Within TM, a two-dimensional structure of ZrSnS4 (C2/c) (2L) is found to have an electron effective mass m* of 0.52 m₀.

Within HSE06+D3(BJ), a two-dimensional structure of Hf2Pt3S7Se3 (Cm) (number of layers: 1) is found to have an electron effective mass m* of 0.47 m₀.

Within HSE06+D3(BJ), a two-dimensional structure of Hf2Ti2SnS10 (C2/m) (2L) is found to have an electron effective mass m* of 0.45 m₀.

A two-dimensional structure of InS (indium monosulfide) was studied in r2SCAN, where its electron effective mass m* equals 0.25 m₀.